Within r2SCAN+rVV10, Cs2MnO2 (I4/mmm) is found to have a largest atomic moment of 3.34 μB, a magnetisation of 0.00 T and a lead of parallel spins over the best other order of -71.6 meV per magnetic atom.
Within r2SCAN, Cs3LaF6 (R-3) is found to have a formation energy of -3.51 eV/atom.
NaHSe (P21/m) was studied in HSE06, where its calculated band gap equals 3.57 eV.
CeEuAl2O6 (P4/mmm) was studied in PBE, where its density equals 6.85 g/cm³, its energy above competing phases equals 23 meV/atom, its cohesive energy equals 6.30 eV/atom and its states at Fermi level equals 1.34 per eV per atom.
Within HSE06, SrAlPO (P63mc) is found to have a calculated least direct gap of 3.87 eV.
Within r2SCAN+U+rVV10, K4Fe3Cl12 (I4/m) is found to have a net magnetic moment of 0.00 μB/atom.
Rb2NaCrF5 (P4/mmm) was studied in r2SCAN+U+rVV10, where its density equals 3.75 g/cm³ and its energy above competing phases equals 110 meV/atom.
PbAlF5 (C2/m) was studied in HSE06, where its calculated least direct gap equals 6.81 eV.